First-principles data

Formula & Case & Functional & Remark & Result \\
\hline
bare W(110) & reaction HfCl4 → HfCl3* + Cl* at a full inhibitor layer of pinacolborane (bound by HBpin → BC6H12O2* + ½ H2; 2.7 per nm²), less one molecule per cell,, 1.48 nm² cell & optB88-vdW//r2SCAN+rVV10 & not checked against measurements; the inhibitors move aside, over an unknown barrier & E$_{TS}$ relative to the separated reactants -2.59 eV; surface reaction barrier starting from the adsorbed state 0.21 eV; E$_{TS}$(inhibited) − E$_{TS}$(uninhibited), each at its best site -0.15 eV; energy change of reaction from isolated reactants to adsorbed products -2.58 eV \\
Ru (0001), bare & reaction Ru(tmm)(CO)3 → Ru(tmm)(CO)2* + CO* (Ru(tmm)(CO)3 = tricarbonyl(trimethylenemethane)ruthenium) at a full inhibitor layer of FC6H4NH2 (bound by FC6H4NH2 → C6H5NF* + ½ H2; 2.5 per nm²), 1.57 nm² supercell & rev-vdW-DF2//r2SCAN+rVV10 & not checked against measurements; from a constrained structure, not a true saddle; the inhibitors move aside, over an unknown barrier; the top may be a constrained point on the way into the layer & E$_{TS}$ relative to the separated reactants 1.20 eV; E$_{TS}$(inhibited) − E$_{TS}$(uninhibited), each at its best site 4.54 eV \\
amorphous HfO2 with 6.7 OH per nm² & reaction HfCl4 → HfCl3* + Cl* at a full inhibitor layer of dichlorodimethylsilane (bound by SiMe2Cl2 + H* → SiC2H6Cl* + HCl; 3.3 per nm²), less one molecule per cell,, 1.19 nm² cell & HSE06-D3(BJ)//r2SCAN+rVV10 & not checked against measurements; an unconfirmed saddle; one patch of a glass that a learned potential made & E$_{TS}$ relative to the separated reactants -0.41 eV; surface reaction barrier starting from the adsorbed state 0.91 eV; E$_{TS}$(inhibited) − E$_{TS}$(uninhibited), each at its best site 1.95 eV \\
a-SiO$_{2}$ surface covered with fluorine at 4.1 atoms/nm² & reaction F* + Hf(MeCp)2Me(OMe) → Me* + Hf(MeCp)2F(OMe) (Hf(MeCp)2Me(OMe) = methoxo(methyl)bis(methylcyclopentadienyl)hafnium), 1.45 nm² supercell & HSE06-D3(BJ)//r2SCAN+rVV10 & r2SCAN+rVV10 missed its lab check on barriers; a lower path may exist; one patch of a glass that a learned potential made; the slab has a lower form & E$_{TS}$ relative to the separated reactants 0.27 eV \\